Crystal & Case & Theory & Remark & Areal density of contacts from the film's O to the electrode's Zr [per nm²] & Shortest length of contacts from the film's O to the electrode's Zr [Å] & Mean length of contacts from the film's O to the electrode's Zr [Å] & Areal density of contacts from the film's Zr to the electrode's Zr [per nm²] & Shortest length of contacts from the film's Zr to the electrode's Zr [Å] & Mean length of contacts from the film's Zr to the electrode's Zr [Å] \\
\hline
polar Pca2_1 ZrO2(001) slab between the Zr faces of two ZrB2(0001) electrodes shorted together & 8 cation planes thick, AlB2-type ZrB2 strained to fit the film, abrupt single-domain model, polarization counted from cubic fluorite, at the interface that the polarization points away from & r²SCAN+rVV10 & not checked against measurements; the film became distorted at an interface & 22.5 & 2.20 & 2.29 & 27.5 & 3.14 & 3.63 \\